DFT results

With ωB97X-D3(BJ), we obtain for gaseous AsCl (name: arsenic monochloride) a As-Cl distance of 2.140 Å.
With ωB97X-D3(BJ), we obtain for the gas-phase silylation Cu(iPr-amd) + SiH4 → Cu(SiH3) + HiPr-amd (HiPr-amd: N,N'-diisopropylacetamidine, iPr-amd: N,N'-diisopropylacetamidinate) a Cu-N distance (reacting bond in the first reactant) of 2.02 Å, a Cu-N Mayer bond order (reacting bond in the first reactant) of 0.97, a Hirshfeld charge on the Cu in the first reactant of 0.36 e, a H-Si distance (reacting bond in the second reactant) of 1.48 Å and a H-Si Mayer bond order (reacting bond in the second reactant) of 0.96.
Calculations on a N–H defect pair (N_i–H_i) in monoclinic hafnia (C1-symmetric defect with net charge +2) with RPBE at r²SCAN's lattice (remark: the structure may be metastable in r2SCAN) yield a distance H···O (to the nearest acceptor that the defect's H faces) of 2.032 Å and a bond length N-H (at the defect) of 1.038 Å.
Calculations on a Ru dopant on a Sr site (Ru_Sr) in cubic STO with HSE06 hybrid DFT yield a zero phonon line (hole capture at charge +1) of 1.78 eV, a relaxation energy (hole capture at charge +1) of 0.89 eV, a mean phonon energy (hole capture at charge +1) of 69 meV, a lower bound on the Huang Rhys factor (hole capture at charge +1) of 13.0, a classical barrier to nonradiative capture (hole capture at charge +1) of 0.22 eV and an emission peak if radiative (hole capture at charge +1) of 0.88 eV.
With PBE0-D3(BJ)//ωB97X-D3(BJ), we obtain for the GeCl2(NiPr2)⁺ + Cl + 2e⁻ channel in electron ionization of gaseous GeCl3(NiPr2) (remark: not checked against measurements) a thermochemical threshold energy at 0 K of 10.79 eV.
Calculations on the reaction NH3(g) + CH3* → NH2* + CH4(g) (exchange with a surface group; the molecule's H atom bonds to the surface group's C atom, and the rest of the molecule stays on the surface) at a surface Ga atom on (0001) surface of GaN with hydrogen coverage outside the reaction site and a single aluminum atom in the nearest like top-layer position not bonded to that site (H on 3 of every 4 surface atoms, including a neighbouring Ga, 1.05 nm² slab cell) with RPBE//r²SCAN+rVV10 (remark: not checked against measurements) yield an activation barrier (from the adsorbed state) of 1.51 eV, a transition-state energy (relative to the separated reactants) of 0.31 eV and a reverse barrier (from the adsorbed products) of 0.34 eV.
Calculations on CH3CH(CH3)NH2 on Rh(111) with RPBE//rev-vdW-DF2 (remark: the same calculation in rev-vdW-DF2 missed its lab check on binding energies) yield a harmonic free energy of adsorption at 10 Pa (200 °C) of 0.82 eV, a harmonic free energy of adsorption at 10 Pa (300 °C) of 1.08 eV and a harmonic free energy of adsorption at 10 Pa (400 °C) of 1.33 eV.
Calculations on the elementary step CH3CHO* + * → CH3CO* + H* on CoSi2(111) with Si termination with rev-vdW-DF2 yield a C-H distance in the transition state (breaking bond) of 1.54 Å, a magnitude of the transition state's imaginary frequency (rigid slab) of 821 cm-1, a net Bader charge on the adsorbate in the transition state of -1.21 e and a zero-point correction to the forward barrier of -0.14 eV.
Calculations on Pt in place of one Al atom 5.3 Å below the Al-terminated Al3Ta(110) surface with RPBE on rescaled rev-vdW-DF2 geometries (remark: the same calculation in rev-vdW-DF2 missed its lab check on pure metals) yield a substitution energy (Pt taken from solid Pt, Al returned to solid Al) of -0.79 eV.
With ωB97M-V//ωB97X-D3(BJ), we obtain for the gas-phase dissociation Fe(C2H4)(CO)3⁺ → Fe(C2H4)(CO)2⁺ + CO (remark: not checked against measurements; far from the other functionals; a ground state's spin is unsure) a dissociation energy at 0 K of 0.92 eV.
Calculations on the jump of one solute Zr atom into a neighboring Mo vacancy in molybdenum [Im-3m] (d = 2.73 Å, Δ(x, y, z) = (0.5, 0.5, 0.5) in fractional coordinates) with LAK + a wind-force scattering model (remark: the same calculation in r2SCAN missed its lab check; its sign is often wrong in transition metals) yield an electron-wind coefficient K, the wind's effective charge times the resistivity (negative if pushed along the electron flow) (current along the jump) of 72 μΩ cm.
With DD-RSH-CAM, we obtain for a Sb dopant on a Sc site (Sb_Sc) in cubic scandia [Ia-3] (at the 8a Wyckoff position with 6 O nearest neighbours, average distance 2.12 Å) (remark: a further charge may be stable) a highest stable charge of 2 e and a lowest stable charge of 0.00 e.